Q: What does DFT (PBEsol) give for a (10$\bar{1}$)-oriented surface of monoclinic SrFeAlTiN$_2$ (space group #11)?
A: The surface formation energy is 1.4 J m-2.